[r2SCAN-D4//ωB97X-D3(BJ)] gas-phase ion-pair formation e⁻ + GaF3(NHMe2) → GaF3⁻ + HNMe2⁺ + e⁻ (remark: not checked against measurements): thermochemical threshold E_th(0 K) = 7.86 eV
[ωB97M-V//ωB97X-D3(BJ)] formation of the NH₃⁺/BCl₃⁻ ion pair in electron collisions with free BCl₃(NH₃) molecules (remark: not checked against measurements): thermochemical threshold E_th(0 K) = 10.70 eV
[PBE0-D3(BJ)//ωB97X-D3(BJ)] F⁻ formation from gaseous SbFBr₂ by electron-induced ion-pair dissociation, leaving SbBr₂⁺ (remark: not checked against measurements): thermochemical threshold E_th(0 K) = 9.27 eV
[CCSD(T)//ωB97X-D3(BJ)] gas-phase ion-pair formation e⁻ + TaMeCl → TaMe⁺ + Cl⁻ + e⁻ (remark: not checked against measurements; a ground state's spin is unsure): thermochemical threshold E_th(0 K) = 8.18 eV
[ωB97M-V//ωB97X-D3(BJ)] the gas-phase dissociative electron attachment e⁻ + GeF(NH2)2 → Ge(NH2)2 + F⁻ (remark: not checked against measurements): thermochemical threshold E_th(0 K) = -0.12 eV
[B2GP-PLYP-D3(BJ)//ωB97X-D3(BJ)] gas-phase dissociative electron attachment e⁻ + InMe(O2CH) → InMe + O2CH⁻ (remark: not checked against measurements): thermochemical threshold E_th(0 K) = -0.51 eV
[CCSD(T)//ωB97X-D3(BJ)] polar dissociation of an isolated TaO(OH) molecule to TaO⁺ and OH⁻ by electron impact (remark: not checked against measurements): thermochemical threshold E_th(0 K) = 11.20 eV
[B2GP-PLYP-D3(BJ)//ωB97X-D3(BJ)] electron-induced dipolar dissociation (DD) of an isolated Ag(O₂CH) molecule into Ag⁺ and [O₂CH]⁻ (remark: not checked against measurements): thermochemical threshold E_th(0 K) = 7.15 eV
[ωB97M-V//ωB97X-D3(BJ)] gas-phase ion-pair formation e⁻ + BH2(SiMe3) → BH2⁻ + SiMe3⁺ + e⁻ (remark: not checked against measurements; a ground state's spin is unsure): thermochemical threshold E_th(0 K) = 9.57 eV
[PBE0-D3(BJ)//ωB97X-D3(BJ)] gas-phase dissociative ionization e⁻ + MoOCl(OiPr) → MoOCl + OiPr⁺ (rearranged) + 2 e⁻ (remark: not checked against measurements): thermochemical threshold E_th(0 K) = 9.74 eV
[r2SCAN-D4//ωB97X-D3(BJ)] dissociative electron capture by gaseous AsF₄ to give AsF₃ + F⁻ (remark: not checked against measurements): thermochemical threshold E_th(0 K) = -1.57 eV
[ωB97M-V//ωB97X-D3(BJ)] dissociative electron capture by gaseous SF₄ to give SF₃ + F⁻ (remark: not checked against measurements): thermochemical threshold E_th(0 K) = 0.72 eV
[B2GP-PLYP-D3(BJ)//ωB97X-D3(BJ)] the gas-phase dissociative electron attachment e⁻ + CH2FI → CH2I⁻ + F (remark: not checked against measurements): thermochemical threshold E_th(0 K) = 3.50 eV
[ωB97M-V//ωB97X-D3(BJ)] O⁻ formation from gaseous MoO₂H₂ by electron-induced ion-pair dissociation, leaving Mo(O)H₂⁺ (remark: not checked against measurements): thermochemical threshold E_th(0 K) = 13.14 eV
[CCSD(T)//ωB97X-D3(BJ)] the gas-phase ion-pair formation e⁻ + MeSO3H → CH3SO3⁺ (rearranged) + H⁻ + e⁻, parent molecule: methanesulfonic acid (remark: not checked against measurements): thermochemical threshold E_th(0 K) = 12.45 eV
[PBE0-D3(BJ)//ωB97X-D3(BJ)] gas-phase dissociative ionization e⁻ + ZnMe(OEt) → ZnMe⁺ + OEt + 2 e⁻ (remark: not checked against measurements; a structure keeps a stray imaginary mode): thermochemical threshold E_th(0 K) = 10.80 eV
[PBE0-D3(BJ)//ωB97X-D3(BJ)] reaction GaCl₂(NH₃)(g) + e⁻ → GaCl₂⁺(g) + NH₃(g) + 2e⁻ (remark: not checked against measurements): thermochemical threshold E_th(0 K) = 9.11 eV
[r2SCAN-D4//ωB97X-D3(BJ)] gas-phase dissociative ionization e⁻ + SnMeEt → SnEt + CH3⁺ + 2 e⁻ (remark: not checked against measurements): thermochemical threshold E_th(0 K) = 12.32 eV
[CCSD(T)//ωB97X-D3(BJ)] dissociative attachment process e + AlH₂Cl → Cl + AlH₂⁻ in the gas phase (remark: not checked against measurements): thermochemical threshold E_th(0 K) = 4.02 eV
[PBE0-D3(BJ)//ωB97X-D3(BJ)] the gas-phase dissociative ionization e⁻ + GeCl3(NSi2H6) → GeCl3 + NSi2H6⁺ (rearranged) + 2 e⁻ (remark: not checked against measurements): thermochemical threshold E_th(0 K) = 9.54 eV
[r2SCAN-D4//ωB97X-D3(BJ)] dissociative electron capture by gaseous GaHBr to give GaH + Br⁻ (remark: not checked against measurements): thermochemical threshold E_th(0 K) = -0.67 eV
[r2SCAN-D4//ωB97X-D3(BJ)] gas-phase electron-impact dissociative ionization SiO₂ + e⁻ → O⁺ + SiO + 2e⁻ (remark: not checked against measurements): thermochemical threshold E_th(0 K) = 18.27 eV
[B2GP-PLYP-D3(BJ)//ωB97X-D3(BJ)] the gas-phase dissociative electron attachment e⁻ + GaCl(NEt2) → Ga(NEt2) + Cl⁻ (remark: not checked against measurements): thermochemical threshold E_th(0 K) = -1.04 eV
[B2GP-PLYP-D3(BJ)//ωB97X-D3(BJ)] H⁻ formation from gaseous AlHI₂ by electron-induced ion-pair dissociation, leaving AlI₂⁺ (remark: not checked against measurements): thermochemical threshold E_th(0 K) = 9.88 eV